Simulation summary

[r²SCAN] praseodymium rhodium germanide PrRhGe3 in I4mm, No. 107: root mean square Fermi speed = 0.64 ×10⁶ m/s, coupling weighted logarithmic mean phonon energy = 14 meV, coupling weighted root mean square phonon energy = 17 meV, lambda times mean square phonon energy = 120 meV², phonon energy below which half of lambda lies = 13 meV, highest phonon energy = 34 meV
[r²SCAN] LaRuGe3 in I4mm: root mean square Fermi speed = 0.55 ×10⁶ m/s, coupling weighted logarithmic mean phonon energy = 15 meV, coupling weighted root mean square phonon energy = 18 meV, lambda times mean square phonon energy = 110 meV², phonon energy below which half of lambda lies = 15 meV, highest phonon energy = 36 meV
[r²SCAN] LaMgPt4 intermetallic in F-43m, No. 216: root mean square Fermi speed = 0.59 ×10⁶ m/s, coupling weighted logarithmic mean phonon energy = 6.1 meV, coupling weighted root mean square phonon energy = 8.6 meV, lambda times mean square phonon energy = 39 meV², phonon energy below which half of lambda lies = 5.5 meV, highest phonon energy = 28 meV
[r²SCAN] Y3Mg3Pt2Cu intermetallic in P-62m, No. 189: root mean square Fermi speed = 0.41 ×10⁶ m/s, coupling weighted logarithmic mean phonon energy = 12 meV, coupling weighted root mean square phonon energy = 15 meV, lambda times mean square phonon energy = 96 meV², phonon energy below which half of lambda lies = 12 meV, highest phonon energy = 35 meV
[r²SCAN] MgAg4Zn4 intermetallic in I4/mmm, No. 139: root mean square Fermi speed = 1.33 ×10⁶ m/s, coupling weighted logarithmic mean phonon energy = 10 meV, coupling weighted root mean square phonon energy = 14 meV, lambda times mean square phonon energy = 70 meV², phonon energy below which half of lambda lies = 11 meV, highest phonon energy = 33 meV
[r²SCAN] Zr4C3N in Pm-3m, No. 221: root mean square Fermi speed = 0.77 ×10⁶ m/s, coupling weighted logarithmic mean phonon energy = 41 meV, coupling weighted root mean square phonon energy = 50 meV, lambda times mean square phonon energy = 940 meV², phonon energy below which half of lambda lies = 56 meV, highest phonon energy = 86 meV
[PBEsol + SOC] SrPdSn3 intermetallic in I4mm, No. 107: root mean square Fermi speed = 0.75 ×10⁶ m/s, coupling weighted logarithmic mean phonon energy = 9.2 meV, coupling weighted root mean square phonon energy = 12 meV, lambda times mean square phonon energy = 55 meV², phonon energy below which half of lambda lies = 9.4 meV, highest phonon energy = 25 meV
[r²SCAN] SrAu2Si2 in I4/mmm: root mean square Fermi speed = 0.91 ×10⁶ m/s, coupling weighted logarithmic mean phonon energy = 12 meV, coupling weighted root mean square phonon energy = 21 meV, lambda times mean square phonon energy = 200 meV², phonon energy below which half of lambda lies = 7.8 meV, highest phonon energy = 48 meV
[r²SCAN] LiRh3 intermetallic in Imm2, No. 44: root mean square Fermi speed = 0.52 ×10⁶ m/s, coupling weighted logarithmic mean phonon energy = 19 meV, coupling weighted root mean square phonon energy = 21 meV, lambda times mean square phonon energy = 180 meV², phonon energy below which half of lambda lies = 20 meV, highest phonon energy = 54 meV
[PBEsol + SOC] SrAu2Al2 intermetallic in P4/nmm, No. 129: root mean square Fermi speed = 0.59 ×10⁶ m/s, coupling weighted logarithmic mean phonon energy = 8.8 meV, coupling weighted root mean square phonon energy = 16 meV, lambda times mean square phonon energy = 130 meV², phonon energy below which half of lambda lies = 7.6 meV, highest phonon energy = 36 meV
[r²SCAN] Pr4C2Cl5 in Immm: root mean square Fermi speed = 0.41 ×10⁶ m/s, coupling weighted logarithmic mean phonon energy = 10 meV, coupling weighted root mean square phonon energy = 25 meV, lambda times mean square phonon energy = 270 meV², phonon energy below which half of lambda lies = 7.5 meV, highest phonon energy = 150 meV
[r²SCAN] Ba2Zn intermetallic in I4/mmm, No. 139: root mean square Fermi speed = 0.43 ×10⁶ m/s, coupling weighted logarithmic mean phonon energy = 7.6 meV, coupling weighted root mean square phonon energy = 8.6 meV, lambda times mean square phonon energy = 36 meV², phonon energy below which half of lambda lies = 7.9 meV, highest phonon energy = 13 meV
[r²SCAN] Zr6C3O2 in C2/m: root mean square Fermi speed = 0.49 ×10⁶ m/s, coupling weighted logarithmic mean phonon energy = 32 meV, coupling weighted root mean square phonon energy = 41 meV, lambda times mean square phonon energy = 590 meV², phonon energy below which half of lambda lies = 28 meV, highest phonon energy = 77 meV
[r²SCAN] samarium ruthenium boride SmRu2B2 in Fddd, No. 70: root mean square Fermi speed = 0.37 ×10⁶ m/s, coupling weighted logarithmic mean phonon energy = 18 meV, coupling weighted root mean square phonon energy = 32 meV, lambda times mean square phonon energy = 380 meV², phonon energy below which half of lambda lies = 15 meV, highest phonon energy = 95 meV
[r²SCAN] MgAgZn4 in F-43m: root mean square Fermi speed = 0.97 ×10⁶ m/s, coupling weighted logarithmic mean phonon energy = 13 meV, coupling weighted root mean square phonon energy = 17 meV, lambda times mean square phonon energy = 110 meV², phonon energy below which half of lambda lies = 12 meV, highest phonon energy = 37 meV
[r²SCAN] titanium oxide Ti6O in P-31m, No. 162: root mean square Fermi speed = 0.26 ×10⁶ m/s, coupling weighted logarithmic mean phonon energy = 21 meV, coupling weighted root mean square phonon energy = 24 meV, lambda times mean square phonon energy = 250 meV², phonon energy below which half of lambda lies = 21 meV, highest phonon energy = 63 meV
[r²SCAN] 211 MAX phase V2AlC: root mean square Fermi speed = 0.34 ×10⁶ m/s, coupling weighted logarithmic mean phonon energy = 33 meV, coupling weighted root mean square phonon energy = 43 meV, lambda times mean square phonon energy = 640 meV², phonon energy below which half of lambda lies = 32 meV, highest phonon energy = 90 meV
[r²SCAN] ordered W0.25Mo0.75 in Fm-3m, No. 225: root mean square Fermi speed = 0.83 ×10⁶ m/s, coupling weighted logarithmic mean phonon energy = 22 meV, coupling weighted root mean square phonon energy = 24 meV, lambda times mean square phonon energy = 200 meV², phonon energy below which half of lambda lies = 23 meV, highest phonon energy = 33 meV
[PBEsol + SOC] Hf2Zn in I4/mmm: root mean square Fermi speed = 0.43 ×10⁶ m/s, coupling weighted logarithmic mean phonon energy = 12 meV, coupling weighted root mean square phonon energy = 14 meV, lambda times mean square phonon energy = 88 meV², phonon energy below which half of lambda lies = 12 meV, highest phonon energy = 22 meV
[PBEsol + SOC] Y2Au intermetallic in Pnma, No. 62: root mean square Fermi speed = 0.23 ×10⁶ m/s, coupling weighted logarithmic mean phonon energy = 10 meV, coupling weighted root mean square phonon energy = 13 meV, lambda times mean square phonon energy = 72 meV², phonon energy below which half of lambda lies = 11 meV, highest phonon energy = 22 meV
[r²SCAN] BaRh3Ga2 in P6/mmm: root mean square Fermi speed = 0.70 ×10⁶ m/s, coupling weighted logarithmic mean phonon energy = 12 meV, coupling weighted root mean square phonon energy = 14 meV, lambda times mean square phonon energy = 77 meV², phonon energy below which half of lambda lies = 11 meV, highest phonon energy = 35 meV
[r²SCAN] zirconium nitride Zr8N5 in P-4m2, No. 115: root mean square Fermi speed = 0.41 ×10⁶ m/s, coupling weighted logarithmic mean phonon energy = 25 meV, coupling weighted root mean square phonon energy = 36 meV, lambda times mean square phonon energy = 500 meV², phonon energy below which half of lambda lies = 23 meV, highest phonon energy = 69 meV
[r²SCAN] ZrAgSn2 in P4/nmm: root mean square Fermi speed = 0.53 ×10⁶ m/s, coupling weighted logarithmic mean phonon energy = 14 meV, coupling weighted root mean square phonon energy = 16 meV, lambda times mean square phonon energy = 110 meV², phonon energy below which half of lambda lies = 16 meV, highest phonon energy = 23 meV
[r²SCAN] ThCu2 intermetallic in P6/mmm, No. 191: root mean square Fermi speed = 0.52 ×10⁶ m/s, coupling weighted logarithmic mean phonon energy = 9.3 meV, coupling weighted root mean square phonon energy = 11 meV, lambda times mean square phonon energy = 63 meV², phonon energy below which half of lambda lies = 10 meV, highest phonon energy = 26 meV